{"compound": "(100)-oriented HfNb2IrO8 surface", "space_group": "Cmmm", "system": "film thickness 10.2 Å", "method": "r2SCAN", "surface energy [J/m²]": 1.77}
{"compound": "RbVBr3", "system": "(10-10) film, about 13 Å thick, with Na for the outermost Rb", "method": "PBEsol", "mean distance to the nearest neighbour [Å]": 2.727, "height between the outermost atoms [Å]": 10.45, "distance from a replaced site to the nearest atom of the rest of the film [Å]": 2.904}
{"compound": "Ba3RaF8", "space_group": "Pm-3m", "method": "r2SCAN+D3(BJ)", "volume [Å³ per atom]": 20.1}
{"compound": "(11-20)-oriented Co2AgAl surface", "space_group": "P-6m2", "system": "film thickness 6.7 Å", "method": "PBEsol", "surface energy [J/m²]": 1.71}
{"compound": "WAl3", "space_group": "Pmm2", "system": "Ta substituting for W, 1 in 8", "method": "SCAN+rVV10", "density of states within about 0.4 eV of the Fermi level [states/eV per atom]": 0.318}
{"compound": "Sc3SiSe2", "space_group": "C2/c", "system": "neutral vacant Sc site (VSc) (site 1 of 2), 36-atom supercell", "method": "r2SCAN", "mean outward shift of the defect site's first shell of neighbours [Å]": 0.016, "largest shift of a host atom [Å]": 0.053}
{"compound": "SnPtGe", "space_group": "F-43m", "system": "Bi atom occupying a Ge lattice site (BiGe), on 1 of 8 sublattice sites", "method": "r2SCAN", "substitution energy [eV]": 0.74}
{"compound": "infinite-layer SrCuO2", "space_group": "P4/mmm", "method": "r2SCAN+SOC", "density of states within about 0.4 eV of the Fermi level [states/eV per atom]": 0.180}
{"compound": "Sc5AlN6", "space_group": "P-3m1", "system": "Cd atom occupying a Sc lattice site (CdSc) (site 3 of 3), on 1 of 20 sublattice sites", "method": "r2SCAN+D3(BJ)", "substitution energy [eV]": 6.90}
{"compound": "RhSi₃U₂", "space_group": "No. 191", "system": "neutral Rh-on-U antisite defect (next to 12 Si), 36-atom simulation cell", "method": "PBEsol", "mean outward shift of the defect site's first shell of neighbours [Å]": -0.216, "largest shift of a host atom [Å]": 0.467}
{"compound": "TaWMo4Al2", "space_group": "R-3m", "system": "Zr atom occupying a Ta lattice site (ZrTa), on 1 of 4 sublattice sites", "method": "r2SCAN+SOC", "density of states within about 0.4 eV of the Fermi level [states/eV per atom]": 0.903}
{"compound": "Hf2Zr3Ti5Zn10", "space_group": "I4mm", "method": "r2SCAN", "calculated band gap [eV]": 0.00}
{"compound": "(001)-oriented SbP5 surface", "space_group": "P2_1/m", "system": "film thickness 16.3 Å", "method": "r2SCAN", "mean distance to the nearest neighbour [Å]": 2.264, "distance between the film's outermost nuclei [Å]": 16.33, "shortest distance between two atoms [Å]": 2.186}
{"compound": "(110)-oriented lithium oxide surface", "space_group": "P4_2/mnm", "system": "film thickness 9.1 Å", "method": "r2SCAN+D4", "calculated smallest direct gap [eV]": 2.482}
{"compound": "SrPb3Ge2Se8", "space_group": "C2", "method": "PET-OMAD-S (machine-learned potential)", "bulk modulus [GPa]": 25}
{"compound": "iron monosilicide", "space_group": "Pm-3m", "system": "As atom occupying a Si lattice site (AsSi), on 1 of 16 sublattice sites", "method": "PBEsol", "substitution energy [eV]": 2.13}
{"compound": "Nb6Ru7", "space_group": "R-3m", "system": "(10-11) surface, 4.4 Å film", "method": "r2SCAN", "work function [eV]": 4.03}
{"compound": "In2GaAlAs4", "space_group": "Amm2", "method": "LDA", "remark": "doubtful: it includes the strain energy of another functional's geometry", "formation energy [eV per atom]": -0.28}
{"compound": "(11-20)-oriented CsCrSe2 surface", "space_group": "R-3m", "system": "film thickness 9.6 Å", "method": "r2SCAN", "calculated band gap [eV]": 0.53}
{"compound": "BaCaZnIn", "space_group": "F-43m", "system": "(110) surface, 8.3 Å film", "method": "PBEsol", "work function [eV]": 3.00}
{"compound": "Mg4In5Ga", "space_group": "P4/mmm", "system": "(110) surface, 9.1 Å film", "method": "r2SCAN", "mean distance to the nearest neighbour [Å]": 3.105, "distance between the film's outermost nuclei [Å]": 7.165, "shortest distance between two atoms [Å]": 3.004}
{"compound": "LaCu2Bi2S2O4", "space_group": "I4/mmm", "system": "neutral Cu-on-S antisite (CuS), 33-atom supercell", "method": "r2SCAN+D3(BJ)-ATM", "density of states within about 0.4 eV of the Fermi level [states/eV per atom]": 0.313}
{"compound": "CaPS3", "space_group": "R-3", "system": "two-dimensional (2D) nanosheet, 3L", "method": "HSE06+D3", "calculated smallest direct gap [eV]": 3.966}
{"compound": "(100)-oriented Y3Co surface", "space_group": "Pnma", "system": "film thickness 6.9 Å", "method": "PBEsol", "mean distance to the nearest neighbour [Å]": 2.647, "distance between the film's outermost nuclei [Å]": 5.595, "shortest distance between two atoms [Å]": 2.535}